Computed values

At the r²SCAN+U+rVV10 shifted to the HSE06 gap level, RbAgCoBr5 (C2/c) shows a refractive index at long wavelengths of 3.03, an electronic permittivity of 9.20, a refractive index at 589 nm of 1.85, a birefringence at long wavelengths of 2.360, a birefringence at 589 nm of 1.006 and an onset of direct absorption at 1 per μm of 0.87 eV.

At the r²SCAN+rVV10 shifted to the HSE06 gap level, NaMgSnCl6 (sodium magnesium tin chloride) (P-31c) shows a refractive index at long wavelengths of 1.85, an electronic permittivity of 3.42, a refractive index at 589 nm of 1.91, a birefringence at long wavelengths of 0.042, a birefringence at 589 nm of 0.049 and an onset of direct absorption at 1 per μm of 3.40 eV.

According to r²SCAN shifted to the HSE06 gap, Cu2HfSSeTe (C2/m) has a refractive index at long wavelengths of 3.11, an electronic permittivity of 9.68, a refractive index at 589 nm of 3.65, a birefringence at long wavelengths of 0.396, a birefringence at 589 nm of 0.871 and an onset of direct absorption at 1 per μm of 1.23 eV.

At the r²SCAN shifted to the HSE06 gap level, O8SeTi3 (P1) shows a refractive index at long wavelengths of 2.13, an electronic permittivity of 4.53, a refractive index at 589 nm of 2.20, a birefringence at long wavelengths of 0.184, a birefringence at 589 nm of 0.207 and a Abbe number of 21.

At the r²SCAN+U+rVV10 shifted to the HSE06 gap level, Fr2NiBr5 (I4mm) shows a refractive index at long wavelengths of 2.39, an electronic permittivity of 5.71, a refractive index at 589 nm of 1.47, a birefringence at long wavelengths of 0.530, a birefringence at 589 nm of 0.200 and an onset of direct absorption at 1 per μm of 1.06 eV.

According to r²SCAN shifted to the HSE06 gap, Gd2Si2O7 (C2/m) has a refractive index at long wavelengths of 1.74, an electronic permittivity of 3.02, a refractive index at 589 nm of 1.76, a birefringence at long wavelengths of 0.056, a birefringence at 589 nm of 0.059 and a Abbe number of 62.

At the r²SCAN+U+rVV10 shifted to the HSE06 gap level, CsMnI2Br (I4cm) shows a refractive index at long wavelengths of 1.98, an electronic permittivity of 3.91, a refractive index at 589 nm of 2.05, a birefringence at long wavelengths of 0.101, a birefringence at 589 nm of 0.132 and a Abbe number of 17.

At the r²SCAN shifted to the HSE06 gap level, C6Cs2FeN6Zn (Fm-3m) shows a refractive index at long wavelengths of 1.75, an electronic permittivity of 3.06, a refractive index at 589 nm of 1.78, a Abbe number of 41, an onset of direct absorption at 1 per μm of 6.16 eV and a computed onset above band gap of 0.21 eV.

At the r²SCAN shifted to the HSE06 gap level, NaMg3(HAsO4)2(AsO4) (C2/c) shows a refractive index at long wavelengths of 1.67, an electronic permittivity of 2.79, a refractive index at 589 nm of 1.69, a birefringence at long wavelengths of 0.042, a birefringence at 589 nm of 0.043 and a Abbe number of 60.

According to r²SCAN+rVV10 shifted to the HSE06 gap, P2S8Sr3 (R-3c) has a refractive index at long wavelengths of 2.09, an electronic permittivity of 4.35, a refractive index at 589 nm of 2.15, a birefringence at long wavelengths of 0.006, a birefringence at 589 nm of 0.013 and a Abbe number of 23.

At the r²SCAN+rVV10 shifted to the HSE06 gap level, C18H24K2O8S2 (P-1) shows a refractive index at long wavelengths of 1.68, an electronic permittivity of 2.81, a refractive index at 589 nm of 1.71, a birefringence at long wavelengths of 0.199, a birefringence at 589 nm of 0.229 and a Abbe number of 32.

At the r²SCAN shifted to the HSE06 gap level, CaCm2S4 (I-42d) shows a refractive index at long wavelengths of 2.63, an electronic permittivity of 6.90, a refractive index at 589 nm of 2.79, a birefringence at long wavelengths of 0.019, a birefringence at 589 nm of 0.021 and a Abbe number of 12.

According to r²SCAN+rVV10 shifted to the HSE06 gap, TlAg2RhCl8 (thallium silver rhodium chloride) (P2/m) has a refractive index at long wavelengths of 2.42, an electronic permittivity of 5.83, a refractive index at 589 nm of 3.18, a birefringence at long wavelengths of 0.337, a birefringence at 589 nm of 1.215 and an onset of direct absorption at 1 per μm of 2.06 eV.

At the r²SCAN shifted to the HSE06 gap level, KNiTiS3 (P21/m) shows a refractive index at long wavelengths of 3.12, an electronic permittivity of 9.73, a refractive index at 589 nm of 3.33, a birefringence at long wavelengths of 1.152, a birefringence at 589 nm of 1.404 and an onset of direct absorption at 1 per μm of 1.14 eV.

According to r²SCAN+rVV10 shifted to the HSE06 gap, RbMgAuSe2 (rubidium magnesium gold selenide) (Cmme) has a refractive index at long wavelengths of 2.27, an electronic permittivity of 5.16, a refractive index at 589 nm of 2.40, a birefringence at long wavelengths of 0.068, a birefringence at 589 nm of 0.062 and a Abbe number of 12.

According to r²SCAN shifted to the HSE06 gap, C6CoCs2N6Rb (P2_1/c) has a refractive index at long wavelengths of 1.56, an electronic permittivity of 2.44, a refractive index at 589 nm of 1.58, a birefringence at long wavelengths of 0.008, a birefringence at 589 nm of 0.008 and a Abbe number of 53.